Formula, System, Method, Remark, Quadrupole coupling C_Q of ¹⁷O [MHz]
amorphous In-Ga-Zn-O (In:Ga:Zn = 1:1:2), "O atom (bonded to 1 In and 2 Ga; to 1 In, 1 Ga and 2 Zn without the defect; 1.56 Å from the defect) at interstitial H (charge -1; as a hydroxyl; nearest metals Zn at 2.6 Å, Zn at 2.6 Å, Ga at 2.6 Å, Ga at 2.6 Å and In at 2.9 Å)", LAK on r²SCAN geometries, "such values missed their lab check; a learned potential made the glass; metals trap two of the electrons, and in HSE06 such forms are almost never as stable as charge +1; includes a lasting rearrangement of the glass", -3.78
InGaZnO4 quenched into the amorphous state at 270 K ps⁻¹, "O atom (bonded to 2 In and 2 Ga; 2.67 Å from the defect) at an O vacancy holding two H (charge +2; as one H on metal and a hydroxyl; the missing O was bonded to 2 In and 2 Ga; nearest metals Ga at 1.8 Å, In at 2.0 Å, Ga at 2.4 Å, In at 2.6 Å and In at 3.7 Å)", HSE06 on r²SCAN geometries, such values missed their lab check; a learned potential made the glass, 4.53
amorphous In-Zn-O with In:Zn = 2:1, "O atom (bonded to 3 In; to 4 In without the defect; 1.77 Å from the defect) at interstitial H (charge +1; as a hydroxyl; nearest metals In at 2.4 Å, In at 2.7 Å, In at 2.8 Å, In at 2.9 Å and In at 3.3 Å)", HSE06 on r²SCAN geometries, such values missed their lab check; a learned potential made the glass, 3.07
amorphous In-Ga-Zn-O (In:Ga:Zn = 1:1:4), "O atom (bonded to 2 Ga and 1 Zn at 1.79 to 2.10 Å), quenched sample no. 2, free of defects", HSE06 on r²SCAN geometries, such values missed their lab check; a learned potential made the glass, 4.79